Relaxed structures from a DFT study of the etch step *Hf + *OH + HCl(g) → *Hf-Cl + H2O(g) (HCl turning OH into H2O) on hydroxylated monoclinic HfO2(001), with 7.6 bridging OH per nm²

They can include metastable forms and reference structures, such as a clean host or a free molecule. Learned potentials proposed many of the starting structures, and made any amorphous part.

A slab (ClH15Hf32O71), relaxed in r2SCAN+rVV10 with the first 36 atoms held:
119
Lattice="10.179 0 0 0 10.3684 0 0 0 25" pbc="T T F"
H 3.292 1.962 6
H 8.381 1.962 6.001
H 3.289 7.146 6
H 8.379 7.145 6
O 3.831 1.323 6.473
O 8.92 1.323 6.473
O 3.829 6.508 6.472
O 8.919 6.507 6.472
H 0.565 0.193 6.641
H 5.654 0.192 6.641
H 0.564 5.377 6.64
H 5.653 5.374 6.643
O 4.339 3.886 6.775
O 9.429 3.885 6.775
O 4.34 9.069 6.774
O 9.429 9.069 6.774
O 1.188 0.791 7.1
O 6.277 0.791 7.099
O 1.187 5.975 7.099
O 6.276 5.973 7.1
Hf 2.993 4.966 7.691
Hf 8.083 4.966 7.691
Hf 2.994 10.15 7.691
Hf 8.083 10.15 7.691
Hf 5.069 2.405 7.925
Hf 10.159 2.406 7.924
Hf 5.069 7.59 7.924
Hf 10.158 7.59 7.924
O 1.733 3.438 8.218
O 6.823 3.437 8.218
O 1.733 8.621 8.218
O 6.823 8.621 8.218
O 3.591 1.225 9.029
O 8.681 1.225 9.029
O 3.591 6.409 9.028
O 8.681 6.409 9.028
O 4.034 3.886 9.311
O 9.124 3.887 9.31
O 4.036 9.072 9.311
O 9.12 9.072 9.323
O 0.812 1.645 9.839
O 5.904 1.644 9.835
O 0.816 6.829 9.832
O 5.903 6.83 9.835
Hf 2.464 2.77 10.203
Hf 7.553 2.771 10.201
Hf 2.461 7.959 10.2
Hf 7.548 7.957 10.208
Hf 4.704 0.216 10.656
Hf 9.787 0.22 10.662
Hf 4.7 5.4 10.652
Hf 9.789 5.404 10.651
O 1.3 4.26 10.942
O 6.39 4.262 10.94
O 1.299 9.449 10.944
O 6.395 9.448 10.953
O 3.135 1.327 11.599
O 8.22 1.331 11.597
O 3.13 6.514 11.593
O 8.221 6.515 11.593
O 3.623 3.838 11.876
O 8.713 3.843 11.872
O 3.625 9.025 11.87
O 8.71 9.031 11.915
O 0.363 0.904 12.543
O 5.455 0.894 12.539
O 0.359 6.084 12.53
O 5.449 6.083 12.529
Hf 2.056 4.947 12.816
Hf 7.146 4.952 12.814
Hf 2.057 10.13 12.822
Hf 7.145 10.129 12.844
Hf 4.288 2.395 13.272
Hf 9.38 2.411 13.264
Hf 4.281 7.582 13.257
Hf 9.384 7.575 13.284
O 0.867 3.51 13.622
O 5.956 3.5 13.614
O 0.875 8.669 13.603
O 5.968 8.666 13.616
O 2.711 1.276 14.174
O 7.824 1.278 14.165
O 2.714 6.458 14.163
O 7.802 6.469 14.161
O 3.176 3.941 14.439
O 8.264 3.957 14.434
O 3.188 9.127 14.428
O 8.258 9.121 14.543
O 4.99 6.94 15.248
O 5.008 1.747 15.26
O 10.079 1.803 15.277
O 10.093 6.932 15.265
Hf 1.691 2.769 15.549
Hf 6.764 2.77 15.538
Hf 1.687 7.939 15.532
Hf 6.737 7.902 15.544
Hf 3.751 0.21 15.79
Hf 8.878 0.257 15.796
Hf 3.745 5.392 15.791
Hf 8.836 5.393 15.795
O 0.575 9.652 16.191
O 0.489 4.398 16.341
O 5.564 4.393 16.326
O 5.597 9.58 16.32
O 2.423 1.311 16.722
O 7.476 1.293 16.697
H 6.198 5.035 16.726
O 7.387 6.389 16.665
O 2.408 6.479 16.715
H 1.153 10.212 16.747
H 6.213 10.223 16.734
H 1.101 5.004 16.806
O 8.019 3.834 16.986
O 2.921 3.855 17
O 2.933 9.027 16.986
H 3.446 3.212 17.483
H 8.537 3.194 17.48
H 3.429 8.396 17.511
Cl 8.217 8.951 17.59
